Relaxed structures from a DFT study of interstitial H in amorphous In-Sn oxide (In:Sn = 5:1)

They can include metastable forms and reference structures, such as a clean host or a free molecule. Learned potentials proposed many of the starting structures, and made any amorphous part.

A periodic cell (HIn50O95Sn10, charge +1), relaxed in r2SCAN:
156
Lattice="12.685 0 0 0 12.685 0 0 0 12.685" pbc="T T T"
O 1.671 6.537 0.019
O 9.941 2.501 0.216
Sn 9.833 9.745 0.315
In 7.466 11.992 0.522
O 1.914 2.631 0.562
In 8.076 3.415 0.72
O 6.795 6.694 0.753
In 3.16 7.828 0.936
O 2.266 12.554 0.962
O 3.896 5.365 1.107
In 9.017 6.433 1.067
O 1.135 9.199 1.083
O 5.525 12.124 1.059
O 12.315 4.508 1.19
In 1.748 4.77 1.226
O 3.665 9.981 1.168
O 7.981 1.237 1.277
O 9.494 11.473 1.342
In 10.164 0.835 1.381
O 4.571 2.179 1.393
O 6.48 9.343 1.492
O 12.267 0.852 1.572
O 11.137 9.368 1.751
O 6.6 3.676 2.232
O 9.171 4.572 2.187
In 12.669 7.846 2.23
In 2.013 10.774 2.29
In 2.937 1.477 2.459
O 10.903 6.706 2.46
In 4.586 4.17 2.641
O 8.497 7.764 2.639
In 5.276 10.663 2.624
In 6.444 1.417 2.721
O 1.772 6.793 2.708
Sn 6.456 7.755 2.735
O 4.381 7.88 2.752
In 11.195 4.65 2.947
O 2.43 3.652 2.953
In 10.745 10.867 3.159
O 3.628 11.773 3.277
O 6.81 12.085 3.321
O 10.396 0.246 3.426
O 0.132 11.193 3.492
In 12.514 0.904 3.75
O 4.794 2.145 3.878
In 7.853 4.397 3.868
O 6.533 6.108 3.88
O 8.093 2.274 4.043
O 11.086 2.809 3.97
O 1.831 0.876 4.07
Sn 9.904 7.692 4.062
O 2.071 9.293 4.12
Sn 3.043 7.443 4.22
O 12.005 8.296 4.247
O 6.353 9.325 4.21
O 3.947 5.47 4.312
O 9.449 9.75 4.287
O 12.546 5.134 4.592
O 9.322 5.713 4.721
In 7.767 10.987 4.726
In 2.061 4.529 4.816
Sn 9.679 1.468 4.935
Sn 0.382 9.908 5.155
In 3.056 11.988 5.203
O 11.662 1.116 5.743
O 6.476 3.959 5.733
Sn 5.058 2.444 5.776
In 5.571 5.938 5.763
O 1.941 6.473 5.838
O 4.284 7.775 5.835
O 8.863 12.547 5.799
O 1.045 3.04 5.87
In 11.728 3.551 5.945
In 12.447 6.764 6.036
O 11.386 10.779 6.045
O 4.855 11.063 5.986
O 10.112 7.78 6.114
O 1.363 11.377 6.138
In 5.847 9.183 6.331
O 3.58 3.613 6.37
O 3.623 0.971 6.478
O 9.596 2.791 6.541
O 6.39 1.232 6.597
O 0.404 8.631 6.679
O 7.801 10.261 6.723
In 9.033 6.073 6.811
O 7.147 7.21 6.793
O 11.085 5.356 6.928
In 9.866 9.668 6.977
In 12.415 12.342 7.111
Sn 2.233 2.278 7.221
In 7.424 2.971 7.488
In 5.034 12.386 7.542
In 3.09 7.055 7.644
O 4.929 5.838 7.771
In 8.428 12.391 7.795
O 1.105 0.93 8.233
O 8.071 4.797 8.166
O 12.209 3.311 8.275
O 10.814 0.208 8.406
In 10.443 2.236 8.425
O 5.269 8.807 8.352
O 0.388 6.708 8.51
O 2.387 8.762 8.603
O 5.645 2.759 8.743
Sn 0.338 8.817 8.68
O 10.947 8.923 8.667
In 6.439 7.131 8.821
O 3.584 11.657 8.792
O 8.405 1.594 8.857
O 2.51 3.289 8.892
O 0.206 10.92 8.931
O 6.58 12.204 8.851
In 11.582 5.299 8.985
O 9.163 10.877 9.086
In 4.332 4.377 9.211
O 3.082 6.09 9.545
O 9.825 6.299 9.521
In 3.918 9.751 9.639
In 1.843 12.205 9.771
In 0.801 2.781 9.954
In 11.06 11.476 9.993
O 7.619 8.481 10.134
In 6.215 1.359 10.214
O 10.079 3.415 10.151
In 7.332 10.708 10.167
In 8.371 4.837 10.306
In 9.773 8.222 10.27
O 6.458 5.779 10.412
O 0.06 4.765 10.72
In 1.424 6.464 10.651
O 0.445 8.341 10.661
O 2.032 1.294 10.951
In 9.018 1.693 11.061
O 5.456 10.255 11.09
O 2.578 10.605 11.12
O 7.617 0.077 11.224
O 4.623 0.632 11.271
O 4.367 3.986 11.264
H 11.223 0.862 11.447
O 7.391 3.019 11.363
O 10.997 9.913 11.39
O 10.44 0.233 11.459
O 12.228 2.099 11.489
O 0.246 11.986 11.489
In 0.637 9.966 11.899
O 4.524 7.669 11.98
In 3.714 2.264 12.144
In 11.266 3.959 12.128
O 9.281 5.005 12.231
In 5.204 5.685 12.168
In 6.429 8.596 12.201
O 8.039 10.206 12.168
O 9.567 7.879 12.367
In 4.09 11.517 12.362
Sn 0.816 0.955 12.639

A periodic cell (HIn50O95Sn10, charge +1), relaxed in HSE06:
156
Lattice="12.685 0 0 0 12.685 0 0 0 12.685" pbc="T T T"
O 1.717 6.531 0.005
O 9.939 2.485 0.213
Sn 9.823 9.767 0.288
In 7.471 12.036 0.502
O 1.917 2.623 0.569
In 8.088 3.41 0.73
O 6.801 6.679 0.761
In 3.178 7.821 0.932
O 5.538 12.063 1.034
O 2.26 12.551 0.976
O 3.913 5.332 1.105
In 9.013 6.436 1.065
O 1.103 9.217 1.088
O 3.649 9.96 1.144
O 12.323 4.512 1.186
In 1.756 4.786 1.235
O 7.984 1.242 1.313
O 9.511 11.502 1.295
In 10.175 0.85 1.393
O 4.557 2.188 1.402
O 6.464 9.304 1.506
O 12.272 0.851 1.57
O 11.105 9.365 1.729
O 9.179 4.576 2.188
In 12.662 7.867 2.25
O 6.618 3.664 2.251
In 2.019 10.755 2.289
In 2.913 1.507 2.426
O 10.906 6.714 2.472
In 4.592 4.149 2.637
In 5.289 10.655 2.612
O 1.758 6.794 2.701
Sn 6.444 7.733 2.745
O 8.477 7.718 2.662
In 6.518 1.435 2.813
O 4.372 7.852 2.755
In 11.204 4.651 2.934
O 2.428 3.661 2.955
In 10.749 10.874 3.115
O 3.622 11.671 3.307
O 6.794 12.085 3.35
O 10.393 0.244 3.415
O 0.12 11.165 3.494
In 12.53 0.877 3.737
O 4.825 2.152 3.886
In 7.863 4.414 3.866
O 6.525 6.101 3.902
O 1.849 0.857 4.029
O 11.107 2.813 3.97
O 8.131 2.299 4.082
Sn 9.891 7.699 4.057
O 2.027 9.241 4.123
Sn 3.036 7.424 4.217
O 6.35 9.317 4.212
O 9.452 9.762 4.222
O 3.941 5.457 4.316
O 11.984 8.287 4.261
O 12.55 5.134 4.58
O 9.322 5.711 4.724
In 7.787 10.973 4.714
In 2.062 4.517 4.82
Sn 9.721 1.464 4.942
Sn 0.366 9.896 5.163
In 3.056 11.986 5.207
O 11.689 1.063 5.695
Sn 5.038 2.458 5.779
O 6.458 3.957 5.765
In 5.56 5.935 5.778
O 1.941 6.462 5.84
O 4.277 7.763 5.829
O 8.842 12.572 5.794
O 1.03 3.05 5.885
In 11.722 3.58 5.935
In 12.46 6.766 5.994
O 4.83 11.062 6.025
O 10.038 7.803 6.096
O 11.383 10.749 6.074
O 1.352 11.37 6.111
In 5.83 9.19 6.32
O 3.556 3.6 6.372
O 3.606 0.976 6.469
O 9.684 2.79 6.528
O 6.352 1.261 6.624
O 0.379 8.616 6.687
O 7.804 10.252 6.695
In 9.029 6.07 6.793
O 7.134 7.175 6.823
O 11.112 5.402 6.922
In 9.857 9.663 7.004
In 12.412 12.33 7.098
Sn 2.213 2.268 7.22
In 7.392 2.984 7.519
In 5.028 12.405 7.546
In 3.082 7.052 7.648
O 4.91 5.837 7.785
In 8.417 12.407 7.783
O 1.1 0.914 8.213
O 8.151 4.764 8.164
O 12.205 3.326 8.295
O 5.268 8.813 8.34
O 10.825 0.214 8.383
In 10.451 2.238 8.425
O 0.39 6.726 8.567
O 2.384 8.765 8.589
Sn 0.332 8.816 8.687
O 10.938 8.92 8.682
O 8.412 1.604 8.826
O 5.65 2.779 8.788
In 6.424 7.146 8.832
O 3.577 11.694 8.796
O 6.578 12.211 8.848
O 2.504 3.26 8.89
O 0.203 10.915 8.936
In 11.593 5.313 8.979
O 9.147 10.897 9.058
In 4.299 4.375 9.215
O 3.047 6.075 9.533
O 9.856 6.287 9.573
In 3.91 9.785 9.596
In 1.831 12.222 9.772
In 0.798 2.802 9.968
In 11.047 11.466 9.958
O 7.626 8.501 10.127
In 6.208 1.37 10.234
O 10.078 3.394 10.16
In 7.33 10.712 10.162
In 8.394 4.84 10.315
In 9.764 8.212 10.279
O 6.498 5.801 10.417
O 0.053 4.77 10.725
In 1.409 6.477 10.653
O 0.471 8.374 10.668
O 2.026 1.301 10.951
In 9.023 1.704 11.048
O 5.45 10.243 11.06
O 2.589 10.625 11.101
O 7.622 0.101 11.214
O 4.632 0.65 11.302
O 4.38 3.993 11.262
O 10.457 0.253 11.375
H 11.239 0.869 11.401
O 7.406 3.021 11.382
O 10.967 9.921 11.366
O 12.248 2.109 11.505
O 0.257 11.985 11.504
In 0.663 9.985 11.898
O 4.553 7.651 12
In 11.269 3.952 12.134
In 3.719 2.282 12.156
O 9.297 4.998 12.245
In 5.224 5.68 12.171
In 6.426 8.607 12.21
O 8.015 10.228 12.177
In 4.098 11.501 12.348
O 9.528 7.901 12.374
Sn 0.824 0.95 12.639

A periodic cell (In50O95Sn10), relaxed in r2SCAN:
155
Lattice="12.685 0 0 0 12.685 0 0 0 12.685" pbc="T T T"
O 1.577 6.496 0.071
O 9.93 2.653 0.213
Sn 9.783 9.667 0.305
In 7.501 11.944 0.379
O 1.881 2.635 0.452
In 7.958 3.311 0.658
O 6.565 7.015 0.939
O 2.263 12.54 0.933
In 8.717 6.435 1.047
In 3.161 7.669 1
O 3.917 5.423 1.078
O 1.258 9.149 1.08
O 3.808 10.016 1.131
O 5.598 12.216 1.069
In 10.203 0.779 1.185
O 8.001 1.188 1.215
O 12.291 4.487 1.174
In 1.734 4.696 1.165
O 4.519 2.196 1.357
O 9.363 11.333 1.394
O 12.292 0.892 1.529
O 11.273 9.431 1.615
O 6.598 9.573 1.719
O 9.136 4.619 2.067
O 6.561 3.649 2.235
In 12.681 7.842 2.196
In 2.064 10.726 2.272
In 2.935 1.446 2.45
O 10.919 6.752 2.468
In 4.556 4.177 2.607
In 6.447 1.39 2.672
O 1.794 6.844 2.744
O 8.473 7.766 2.673
In 5.284 10.827 2.702
O 4.368 7.986 2.817
O 2.411 3.645 2.903
In 11.122 4.687 2.91
Sn 6.438 7.869 2.876
In 10.783 10.907 3.031
O 10.399 0.289 3.315
O 3.57 11.856 3.26
O 0.138 11.223 3.495
O 6.704 12.178 3.546
In 12.494 0.93 3.712
O 4.79 2.132 3.837
In 7.844 4.407 3.806
O 6.529 6.122 3.887
O 8.107 2.298 3.991
O 11.102 2.846 3.962
Sn 9.932 7.742 4.023
O 1.804 0.944 4.082
O 12.029 8.332 4.241
O 2.067 9.374 4.16
O 9.514 9.791 4.164
O 3.918 5.504 4.265
Sn 3.025 7.513 4.268
O 6.389 9.362 4.322
O 12.522 5.158 4.565
O 9.376 5.668 4.636
In 7.868 10.978 4.701
In 2.04 4.548 4.76
Sn 9.698 1.492 4.872
Sn 0.326 9.953 5.186
In 2.973 12.015 5.2
O 11.649 1.099 5.719
Sn 5.096 2.417 5.73
O 6.498 3.953 5.722
In 5.514 5.92 5.737
O 1.921 6.469 5.819
O 8.92 12.568 5.754
O 1.042 3.113 5.901
In 11.715 3.601 5.942
O 4.258 7.798 5.871
In 12.437 6.797 5.984
O 4.733 11.046 5.963
O 10.022 7.83 6.059
O 11.351 10.749 6.174
O 1.298 11.425 6.17
O 3.609 3.611 6.259
In 5.809 9.229 6.354
O 3.638 0.978 6.452
O 9.622 2.82 6.501
O 6.408 1.206 6.586
In 9.001 6.064 6.675
O 7.122 7.153 6.713
O 0.438 8.628 6.678
O 7.809 10.291 6.711
O 11.077 5.45 6.947
Sn 2.292 2.328 7.189
In 9.851 9.637 7.173
In 12.352 12.37 7.169
In 7.446 2.985 7.465
In 5.007 12.361 7.506
O 4.862 5.854 7.717
In 2.983 6.961 7.674
In 8.356 12.371 7.712
O 1.154 0.972 8.206
O 12.185 3.365 8.248
O 8.222 4.793 8.159
In 10.419 2.302 8.431
O 5.396 8.932 8.404
O 0.524 6.668 8.514
O 10.993 8.602 8.632
O 2.415 8.746 8.603
O 11.014 0.355 8.653
O 5.688 2.765 8.713
In 6.469 7.165 8.739
Sn 0.358 8.795 8.691
O 8.428 1.549 8.771
O 3.579 11.632 8.777
O 6.561 12.098 8.79
O 2.603 3.297 8.884
In 11.642 5.335 8.994
O 0.166 10.877 8.975
O 9.3 10.941 8.977
In 4.468 4.436 9.287
O 3.135 6.087 9.603
O 7.914 8.459 9.69
In 3.92 9.739 9.653
In 1.823 12.146 9.715
In 0.853 2.693 9.85
In 7.396 10.534 10.049
In 6.269 1.274 10.143
O 10.022 6.042 10.071
O 10.05 3.361 10.249
O 6.302 5.704 10.181
In 11.067 11.629 10.228
In 8.274 4.719 10.308
In 9.883 8.083 10.334
O 0.172 4.686 10.69
In 1.473 6.422 10.69
O 0.464 8.29 10.675
O 2.053 1.194 10.921
In 9.135 1.543 11.052
O 5.456 10.294 11.076
O 2.579 10.61 11.125
O 7.62 12.593 11.081
O 7.432 2.764 11.228
O 4.656 0.651 11.252
O 4.481 4.006 11.338
O 10.923 9.825 11.346
O 12.257 2.002 11.353
O 0.202 11.899 11.529
O 10.215 0.013 11.844
In 0.662 9.903 11.911
O 4.449 7.645 11.978
In 3.717 2.282 12.09
In 11.469 3.786 12.069
O 7.959 10.017 12.112
In 5.426 5.712 12.196
O 7.845 5.138 12.325
In 4.072 11.618 12.371
O 9.624 7.753 12.451
In 6.046 8.879 12.542
Sn 0.789 0.91 12.57

A periodic cell (HIn50O95Sn10, charge +1), relaxed in r2SCAN:
156
Lattice="12.685 0 0 0 12.685 0 0 0 12.685" pbc="T T T"
O 10.074 2.564 0.328
Sn 9.852 9.656 0.339
O 1.85 2.664 0.489
In 8.14 3.32 0.734
O 6.794 6.735 0.754
In 7.412 11.736 0.798
In 3.139 7.864 0.932
O 2.213 12.586 0.91
In 9.001 6.411 1.042
O 3.916 5.384 1.122
O 1.12 9.202 1.058
O 3.63 10.011 1.147
O 5.451 12.161 1.12
In 10.15 0.676 1.217
O 7.992 1.142 1.227
In 1.788 4.798 1.215
O 12.365 4.588 1.251
O 4.508 2.187 1.357
O 12.235 0.813 1.533
O 6.463 9.412 1.509
O 9.445 11.319 1.456
O 11.15 9.336 1.794
O 6.6 3.64 2.171
O 9.153 4.58 2.176
In 12.673 7.836 2.234
In 1.96 10.818 2.248
In 2.865 1.493 2.412
O 10.898 6.693 2.463
In 6.395 1.375 2.615
In 4.593 4.145 2.622
O 8.514 7.798 2.601
O 1.798 6.81 2.683
Sn 6.474 7.78 2.739
O 4.396 7.937 2.75
In 5.176 10.621 2.668
O 2.435 3.652 2.932
In 11.173 4.649 2.967
In 10.725 10.83 3.223
O 6.857 12.017 3.233
O 3.575 11.771 3.289
O 10.386 0.232 3.395
O 0.125 11.186 3.478
In 12.463 0.892 3.725
O 4.798 2.123 3.838
In 7.827 4.368 3.848
O 6.535 6.109 3.848
O 1.783 0.87 4.03
O 8.053 2.241 3.989
O 11.075 2.805 3.972
Sn 9.909 7.662 4.048
O 2.091 9.294 4.104
Sn 3.056 7.452 4.213
O 12.015 8.298 4.242
O 6.345 9.325 4.233
O 3.956 5.477 4.29
O 9.425 9.712 4.364
O 12.552 5.143 4.595
O 9.294 5.698 4.701
In 2.071 4.538 4.798
In 7.737 10.994 4.758
Sn 9.638 1.453 4.895
Sn 0.409 9.902 5.133
In 3.062 11.996 5.226
Sn 5.074 2.443 5.732
O 6.484 3.961 5.708
In 5.584 5.939 5.748
O 11.617 1.126 5.771
O 1.078 3.018 5.82
O 1.946 6.474 5.826
O 4.29 7.776 5.838
O 8.842 12.546 5.825
In 11.763 3.537 5.91
O 11.394 10.791 5.989
O 4.912 11.1 5.992
In 12.439 6.754 6.081
O 10.165 7.719 6.096
O 1.365 11.374 6.138
O 3.604 3.612 6.359
In 5.849 9.185 6.358
O 3.639 0.973 6.466
O 9.51 2.785 6.5
O 6.388 1.251 6.603
O 0.421 8.644 6.665
In 9.029 6.052 6.806
O 7.148 7.223 6.772
O 7.83 10.254 6.764
O 11.059 5.295 6.917
In 9.89 9.632 6.887
In 12.4 12.316 7.121
Sn 2.243 2.278 7.201
In 7.428 2.95 7.514
In 3.091 7.04 7.63
In 5.067 12.424 7.577
O 4.942 5.828 7.765
In 8.498 12.353 7.859
O 1.114 0.914 8.189
O 12.263 3.296 8.21
O 8.007 4.819 8.155
In 10.476 2.239 8.289
O 5.284 8.809 8.376
O 10.829 0.211 8.462
O 0.34 6.708 8.453
O 2.376 8.734 8.618
O 10.932 8.918 8.599
Sn 0.313 8.835 8.661
O 5.713 2.75 8.817
In 6.447 7.101 8.807
O 3.589 11.639 8.765
O 8.475 1.581 8.928
O 2.541 3.248 8.894
O 0.178 10.93 8.945
O 6.622 12.222 8.884
In 11.545 5.282 8.98
In 4.361 4.351 9.206
O 9.166 10.887 9.224
O 9.79 6.357 9.447
O 3.072 6.054 9.512
In 3.894 9.743 9.644
In 1.831 12.196 9.716
In 0.791 2.796 9.923
O 10.169 3.586 9.958
O 7.601 8.443 10.126
In 9.771 8.277 10.231
In 7.274 10.622 10.159
In 11.036 11.607 10.166
In 6.392 1.377 10.298
In 8.395 4.883 10.284
O 6.462 5.76 10.432
In 1.436 6.486 10.623
O 0.431 8.337 10.633
O 0.08 4.802 10.702
O 1.98 1.265 10.926
In 9.495 1.913 11.04
O 5.409 10.234 11.111
O 2.541 10.647 11.111
O 4.68 0.666 11.234
O 7.619 2.909 11.339
O 4.387 3.977 11.268
O 12.133 2.157 11.399
O 11.008 9.892 11.409
O 7.476 12.508 11.382
H 8.489 12.51 11.418
O 0.132 11.997 11.484
O 9.982 0.044 11.662
In 0.608 9.968 11.874
O 4.506 7.666 11.982
In 3.67 2.248 12.092
In 11.372 4.064 12.199
O 9.338 4.982 12.2
In 5.191 5.686 12.17
In 6.404 8.585 12.218
O 8.046 10.088 12.205
O 9.658 7.802 12.334
In 4.081 11.568 12.347
Sn 0.712 0.983 12.576
O 1.695 6.547 12.674

A periodic cell (HIn50O95Sn10, charge +1), relaxed in HSE06:
156
Lattice="12.685 0 0 0 12.685 0 0 0 12.685" pbc="T T T"
O 10.065 2.56 0.316
Sn 9.834 9.678 0.318
O 1.874 2.639 0.508
In 8.149 3.332 0.745
O 6.8 6.717 0.759
In 7.419 11.802 0.764
In 3.151 7.853 0.933
O 2.208 12.567 0.91
In 8.999 6.416 1.047
O 3.934 5.335 1.118
O 1.08 9.222 1.056
O 3.61 9.979 1.129
O 5.454 12.08 1.081
In 10.172 0.687 1.199
O 12.374 4.582 1.242
In 1.796 4.811 1.226
O 7.999 1.159 1.256
O 4.51 2.182 1.376
O 9.448 11.349 1.415
O 12.245 0.81 1.519
O 6.448 9.358 1.527
O 11.109 9.331 1.777
O 6.622 3.635 2.195
O 9.167 4.585 2.181
In 1.964 10.799 2.245
In 12.666 7.865 2.257
In 2.837 1.52 2.367
O 10.907 6.699 2.477
In 4.597 4.117 2.625
O 8.493 7.749 2.633
In 5.189 10.612 2.641
In 6.495 1.408 2.731
O 1.786 6.815 2.67
Sn 6.46 7.754 2.753
O 4.386 7.9 2.755
O 2.43 3.663 2.937
In 11.191 4.653 2.958
In 10.726 10.841 3.178
O 6.849 12.025 3.247
O 3.568 11.673 3.313
O 10.391 0.239 3.372
O 0.112 11.16 3.476
In 12.478 0.872 3.709
O 4.846 2.146 3.86
In 7.842 4.391 3.852
O 6.524 6.101 3.874
O 1.798 0.855 3.979
O 8.1 2.27 4.032
O 11.098 2.814 3.978
Sn 9.905 7.672 4.046
O 2.042 9.242 4.106
Sn 3.046 7.433 4.21
O 6.342 9.32 4.234
O 3.945 5.462 4.3
O 11.993 8.296 4.254
O 9.435 9.729 4.306
O 12.554 5.146 4.597
O 9.296 5.701 4.706
In 7.758 10.975 4.737
In 2.067 4.528 4.805
Sn 9.686 1.445 4.902
Sn 0.389 9.893 5.138
In 3.059 11.993 5.223
O 11.644 1.076 5.723
O 6.477 3.964 5.74
Sn 5.063 2.463 5.752
O 1.062 3.029 5.839
In 5.57 5.935 5.765
O 1.945 6.466 5.829
O 4.282 7.764 5.832
O 8.825 12.566 5.816
In 11.751 3.558 5.91
O 11.39 10.765 6.027
O 4.881 11.093 6.021
In 12.451 6.755 6.068
O 10.106 7.742 6.084
O 1.351 11.374 6.106
In 5.833 9.188 6.342
O 3.584 3.6 6.367
O 3.626 0.977 6.453
O 9.59 2.775 6.497
O 6.361 1.276 6.629
O 0.398 8.637 6.67
O 7.836 10.246 6.731
In 9.024 6.052 6.786
O 7.136 7.191 6.8
O 11.076 5.331 6.916
In 9.884 9.63 6.92
In 12.395 12.307 7.115
Sn 2.228 2.266 7.198
In 7.423 2.963 7.527
In 3.082 7.039 7.63
In 5.059 12.43 7.571
O 4.927 5.832 7.781
In 8.476 12.37 7.841
O 1.112 0.902 8.168
O 12.254 3.309 8.229
O 8.09 4.79 8.156
In 10.479 2.244 8.313
O 5.279 8.815 8.358
O 10.853 0.229 8.465
O 0.334 6.726 8.48
O 2.373 8.735 8.605
O 10.923 8.916 8.619
Sn 0.306 8.835 8.665
O 5.719 2.779 8.834
In 6.432 7.121 8.818
O 3.583 11.672 8.768
O 8.471 1.588 8.901
O 2.534 3.221 8.889
O 0.179 10.924 8.947
O 6.612 12.225 8.875
In 11.555 5.293 8.977
In 4.329 4.349 9.205
O 9.153 10.922 9.194
O 3.029 6.035 9.491
O 9.826 6.343 9.508
In 3.886 9.771 9.598
In 1.82 12.209 9.71
In 0.792 2.813 9.933
O 10.169 3.561 9.988
O 7.617 8.467 10.108
In 9.768 8.264 10.243
In 7.276 10.626 10.151
In 11.03 11.611 10.151
In 6.372 1.389 10.291
In 8.414 4.895 10.293
O 6.498 5.788 10.436
In 1.423 6.495 10.623
O 0.452 8.36 10.635
O 0.072 4.811 10.703
O 1.982 1.266 10.923
In 9.449 1.92 11.044
O 5.403 10.215 11.075
O 2.543 10.661 11.088
O 4.691 0.679 11.258
O 4.396 3.984 11.261
O 12.178 2.179 11.428
O 7.602 2.91 11.356
O 10.982 9.9 11.395
O 7.494 12.531 11.356
H 8.501 12.516 11.379
O 0.129 11.995 11.481
O 9.985 0.067 11.63
In 0.62 9.983 11.867
O 4.533 7.645 12.007
In 3.694 2.259 12.109
In 11.373 4.055 12.198
O 9.34 4.979 12.216
In 5.209 5.679 12.175
In 6.399 8.592 12.233
O 8.014 10.109 12.217
O 9.611 7.827 12.344
In 4.079 11.54 12.325
Sn 0.731 0.974 12.569
O 1.744 6.534 12.659

A periodic cell (HIn50O95Sn10, charge +1), relaxed in r2SCAN:
156
Lattice="12.685 0 0 0 12.685 0 0 0 12.685" pbc="T T T"
O 1.707 6.651 0.02
O 1.79 3.056 0.222
O 9.988 2.526 0.294
Sn 9.816 9.773 0.328
In 7.464 12.014 0.465
In 8.101 3.373 0.732
O 6.767 6.698 0.758
In 3.211 7.926 0.881
O 2.228 12.651 0.98
O 3.912 5.446 1.118
In 8.982 6.43 1.093
O 1.166 9.196 1.114
O 5.532 12.174 1.074
In 10.217 0.705 1.248
O 12.303 4.619 1.188
O 3.663 10.063 1.163
O 8.015 1.202 1.29
O 4.32 2.265 1.319
In 1.743 4.981 1.35
O 6.437 9.338 1.477
O 9.365 11.365 1.494
O 12.306 0.879 1.59
O 11.196 9.416 1.712
O 6.577 3.584 2.236
O 9.14 4.575 2.212
In 12.632 7.869 2.251
In 1.989 10.783 2.302
O 10.866 6.725 2.494
In 3.06 1.29 2.597
In 4.535 4.106 2.564
In 5.281 10.69 2.619
Sn 6.416 7.754 2.726
O 8.456 7.757 2.665
O 4.327 7.918 2.743
In 6.618 1.388 2.845
O 1.689 6.759 2.769
O 2.371 3.601 2.91
In 11.174 4.646 2.945
In 10.738 10.861 3.178
O 3.607 11.806 3.293
O 10.432 0.256 3.392
O 6.76 12.068 3.422
O 0.133 11.198 3.517
In 12.526 0.922 3.769
O 4.827 2.048 3.836
In 7.817 4.407 3.869
O 6.491 6.101 3.865
O 11.123 2.805 3.995
O 8.134 2.287 4.092
Sn 9.864 7.683 4.09
O 2.061 9.306 4.142
O 1.83 0.859 4.173
Sn 3.017 7.434 4.222
O 6.327 9.313 4.207
O 3.911 5.443 4.264
O 11.985 8.31 4.269
O 9.45 9.733 4.286
O 12.524 5.136 4.596
O 9.292 5.699 4.738
In 7.78 10.935 4.744
In 2.034 4.505 4.78
Sn 9.726 1.44 4.935
Sn 0.349 9.909 5.184
In 3.026 11.903 5.255
Sn 5.047 2.394 5.748
O 6.446 3.93 5.701
In 5.523 5.906 5.742
O 11.659 1.079 5.776
O 1.938 6.453 5.835
O 4.267 7.751 5.825
O 8.881 12.526 5.795
O 1.026 3.047 5.887
In 11.713 3.574 5.962
In 12.451 6.763 6.038
O 4.814 11.015 6.014
O 10.063 7.789 6.128
O 11.355 10.759 6.102
O 1.324 11.357 6.201
O 3.573 3.57 6.322
In 5.835 9.147 6.337
O 3.622 0.93 6.482
O 9.599 2.788 6.527
O 6.387 1.202 6.572
O 0.415 8.621 6.692
O 7.775 10.233 6.739
In 9.018 6.069 6.819
O 7.116 7.177 6.787
O 11.075 5.383 6.941
In 9.847 9.654 7.073
Sn 2.234 2.249 7.196
In 12.362 12.315 7.185
In 7.415 2.959 7.456
In 5.024 12.357 7.557
In 3.069 7.046 7.659
O 4.904 5.807 7.752
In 8.414 12.397 7.785
O 8.088 4.767 8.17
O 1.104 0.925 8.259
O 12.177 3.331 8.255
In 10.398 2.273 8.428
O 5.233 8.749 8.354
O 0.438 6.686 8.492
O 10.878 0.278 8.572
O 2.37 8.746 8.645
O 5.647 2.752 8.714
Sn 0.314 8.803 8.694
O 10.937 8.777 8.662
O 8.389 1.591 8.842
In 6.434 7.1 8.818
O 3.58 11.604 8.802
O 6.585 12.18 8.825
O 2.514 3.229 8.895
In 11.604 5.327 8.992
O 0.155 10.898 8.977
O 9.217 10.891 9.055
In 4.326 4.353 9.193
O 3.104 6.071 9.565
O 9.838 6.247 9.599
In 3.925 9.702 9.678
In 1.832 12.131 9.754
In 0.751 2.692 9.868
O 7.629 8.484 10.109
In 7.358 10.713 10.142
In 6.273 1.41 10.217
O 10.089 3.373 10.198
In 11.032 11.6 10.202
In 8.372 4.779 10.324
In 9.781 8.187 10.313
O 6.483 5.775 10.419
O 0.077 4.759 10.722
In 1.44 6.439 10.659
O 0.41 8.283 10.664
O 1.991 1.209 10.993
In 9.161 1.601 11.127
O 5.469 10.271 11.083
O 7.587 0.074 11.176
O 4.633 0.656 11.225
O 4.445 3.967 11.241
O 2.567 10.584 11.153
O 7.478 2.954 11.363
O 10.984 9.847 11.39
O 12.276 2.171 11.515
O 0.196 11.897 11.507
O 10.238 12.684 11.83
O 4.551 7.71 11.922
In 0.62 9.88 11.911
In 3.656 2.27 12.053
In 11.24 3.995 12.139
In 5.192 5.705 12.148
O 8.03 10.219 12.143
In 6.48 8.595 12.179
H 1.108 3.301 12.266
O 9.257 5.007 12.258
In 4.131 11.552 12.325
O 9.485 7.902 12.413
Sn 0.699 0.848 12.592
